compound & space group & system & functional & remark & result \\
\hline
TaWSi4 & C2/m & - & rev-vdW-DF2 & - & density of states within about 0.4 eV of the Fermi level 0.245 states/eV per atom \\
Zn$_4$Al$_3$ & P6$_3$/m & neutral zinc monovacancy (next to 3 Al and 9 Zn), supercell of 28 atoms & LDA & - & density of states within about 0.4 eV of the Fermi level 0.347 states/eV per atom \\
LaSc2Zn & P4/mmm & - & r2SCAN & - & density of states within about 0.4 eV of the Fermi level 1.138 states/eV per atom \\
Si$_7$C$_3$ & Cm & - & r2SCAN & - & density of states within about 0.4 eV of the Fermi level 0.113 states/eV per atom \\
delafossite PdCoO2 & R-3m & Ni substituting for Co, 1 in 7 & PBEsol & - & density of states within about 0.4 eV of the Fermi level 0.377 states/eV per atom; spin polarisation near the Fermi level 12.92 %; net spin moment of the cell 1.073 μB; largest spin moment on one atom 0.615 μB \\
TiV$_3$O$_6$ & R3m & neutral titanium antisite on the vanadium site (site 3 of 3), supercell of 30 atoms & r2SCAN & doubtful & density of states within about 0.4 eV of the Fermi level 0.304 states/eV per atom; spin polarisation near the Fermi level 22.03 %; net spin moment of the cell 1.671 μB; largest spin moment on one atom 0.980 μB \\
Sr$_{12}$Y$_6$CdAg$_{11}$ & Amm2 & - & r2SCAN & - & density of states within about 0.4 eV of the Fermi level 0.856 states/eV per atom \\
MnAg$_3$Se$_4$ & I$\bar{4}$2m & substitutional molybdenum impurity at the manganese site, 1 out of 4 & r2SCAN & - & density of states within about 0.4 eV of the Fermi level 0.489 states/eV per atom; spin polarisation near the Fermi level 42.78 %; net spin moment of the cell 7.201 μB; largest spin moment on one atom 3.622 μB \\